formula & space group & system & method & result \\
\hline
Na2Ag3MgTe4 & P-3m1 & (20-21) surface & r²SCAN & vacuum work function 5.43 eV \\
Zn₃Al₅Re₄O₁₁N₅ & R3m, rhombohedral & - & r²SCAN & volume 10.2 Å3/atom \\
(1 1 1)-oriented AcNiC₂ surface & P4₁, tetragonal & no spin & r²SCAN & surface formation energy 0.83 J/m2 \\
Te4S5 & C2 & (100) surface & r2SCAN+rVV10 & ionization potential (IP) 5.36 eV \\
LiBiO₂(OH)₂ & Pm, monoclinic & - & r2SCAN+rVV10 & ρ 5.65 g cm⁻³; cohesive energy per atom 3.73 eV per atom \\
BaZr₆Nb₂Sb₄S₂₄ & P-31m, trigonal & - & r²SCAN & modulus of rigidity 13 GPa; E-modulus 32 GPa \\
Yb₂HfTa₂C₅ & P2/m, monoclinic & - & r²SCAN & theoretical band gap E_g 0.00 eV \\
Mg₃₂V₇MoO₄₀ & P4/m, tetragonal & - & r2SCAN+U & ρ 4.07 g cm⁻³; energy relative to competing phases 51 meV atom⁻¹ \\